Within DFT (PBE), BaLa2MgO5 (I4/mcm) (compare: mixture) is found to have a DFT-PBE energy gap E_g of 3.53 eV.